GFN1-xTB (tight binding) gives In2Ga3P4As (R3m) a C44 of 25.25 GPa, a νH of 0.314, a Vickers hardness (empirical model) of 4.340 GPa, a longitudinal sound velocity vl (polycrystalline) of 4.889 km s⁻¹, a polycrystalline transverse sound velocity of 2.547 km s⁻¹ and a Debye temperature ΘD from the average sound velocity of 294.6 K.
AM05 predicts that La2Ga3Ge (Pmm2) has a V/N of 22.7 Å3/atom.
rVV10 gives SnGe₂S₅Te (#1) a Hill-averaged shear modulus GH of 15.61 GPa, a polycrystalline Young's modulus (Hill) of 41.05 GPa and a νH of 0.315.
hybrid DFT (HSE06) predicts that Li₂SrI₄ (#12) has a V/N of 40.1 Å3/atom.
PET-OMAD-S (machine-learned potential) predicts that Ca₄PbTe₅ (#139) (sheared by +5.4% between the [100] and [001] axes) has an elastic strain energy of 4.517 meV atom⁻¹ and a shearing stress of 0.840 GPa.
hybrid DFT (HSE06) predicts that KAgGa₂S₄ (#121) has a computed minimum direct energy gap of 2.166 eV.
r2SCAN+D3(BJ) gives BiTlSe3 (R3m) a ΔEf of -0.31 eV per atom.
hybrid DFT (HSE06) predicts that RuSi2Al6 (P-62m) has a ΔEf of -0.24 eV per atom.
SevenNet-0+D3(BJ) (machine-learned potential) gives WSTe (#160) ((0001) biaxial strain, ε = +1%) a lowest q = 0 optical phonon frequency ν_opt (minus sign if imaginary) of 23.56 cm^-1.
DFT (PBEsol) predicts that LaRuGe₂ (#166) has a density of states within about 0.2 eV of the Fermi energy of 0.669 states/eV per atom, a mean Fermi speed of 4.052 10⁵ m/s, a C11 of 203.2 GPa, a C12 of 121.4 GPa, a C13 of 77.24 GPa and a C33 of 134.6 GPa.
DFT (PBEsol) predicts that Ga₇P₄As₂Sb (#160) has a C44 of 39.10 GPa, a νH of 0.251, a Vickers hardness (empirical model) of 6.545 GPa, a longitudinal sound velocity vl (polycrystalline) of 5.225 km s⁻¹, a polycrystalline transverse sound velocity of 3.013 km s⁻¹ and a Debye temperature ΘD from the average sound velocity of 355.7 K.
PET-OMat-S (machine-learned potential) gives NbCo2B2 (I4/mmm) a ΔEf of -0.53 eV per atom.
DFT (PBEsol) predicts that TaCo₂B₄ (#71) has a compression modulus of 317 GPa.
RPA@r2SCAN predicts that HfAgZn (#187) (remark: doubtful: it includes the strain energy of another functional's geometry) has a ΔEf of -0.05 eV per atom.
DFT (PBEsol) predicts that Pb2Zn2SSe3 (Pm) has a computed band gap of 0.00 eV.
DFT (r2SCAN) gives ordered Rb₀.₇₅K₀.₂₅I (#65) (remark: without LO-TO splitting) a highest phonon wavenumber at q = 0 (without LO–TO splitting) of 103 cm^-1.
DFT (LDA) gives MgInF₆ (#225) a V/N of 15.7 Å3/atom.
DFT (PBEsol) predicts that InAl4SbAs4 (R3m) has a CBM effective mass of 0.08 m0.
MACE-MPA-0 (machine-learned potential) predicts that Ti₃Ir₂NiAl₃ (#189) ((0001) biaxial strain, ε∥ = +4.5%, ε⊥ = 0) (remark: without LO-TO splitting) has a highest phonon wavenumber at q = 0 (without LO–TO splitting) of 255 cm^-1.
HSE06+BSE gives hexagonal InGaO3 (P63/mmc) a RI at 589 nm (incl. excitons) of 2.112.
hybrid DFT (HSE06) predicts that Sr₂LaFe₃O₉ (#164) has a net magnetization of 0.87 Bohr magnetons per atom.
hybrid DFT (HSE06) gives SbP3 (R3) a computed band gap of 1.41 eV.
r2SCAN+SOC gives TiMoPtAl₃ (#38) a density of states within about 0.2 eV of the Fermi energy of 0.283 states/eV per atom.
DFT (PBEsol) gives Na₂YAsO₄ (#10) (remark: without LO-TO splitting) a highest phonon wavenumber at q = 0 (without LO–TO splitting) of 507 cm^-1.
DFT (r2SCAN) predicts that ZrTeSeCl₂ (#8) (remark: doubtful: it includes the strain energy of another functional's geometry) has a ΔEf of -1.44 eV per atom.
MACE-MPA-0 (machine-learned potential) gives CuHg₂AlSe₄ (#121) (remark: without LO-TO splitting) a highest phonon wavenumber at q = 0 (without LO–TO splitting) of 308 cm^-1.
DFT (PBEsol) predicts that HfZr3C4 (Cmmm) has a density of states within about 0.2 eV of the Fermi energy of 0.148 states/eV per atom.
DFT (r2SCAN) predicts that Ga₂NSb (#26) (-2.4% [100] uniaxial strain) has a longest Sb–neighbour distance in the first coordination sphere of 2.692 Å and a strain averaged over the two transverse directions of 0.773 %.
HSE06+D3(BJ) gives VWMo₂S₆Se₂ (#1) a computed band gap of 0.00 eV.
DFT (PBEsol) gives Cd₆SeTe₅ (#146) a V/N of 33.1 Å3/atom.
G0W0+BSE predicts that NaN3 (R-3m) has an Eb (lowest direct exciton) of 4.024 eV and a RI at 589 nm (incl. excitons) of 1.568. Experimentally, it has a refractive index of 1.38 (in the basal plane).
DFT (r2SCAN) predicts that ordered Pb₂CdS₁.₅Se₁.₅ (#12) has a CBM effective mass of 0.38 m0.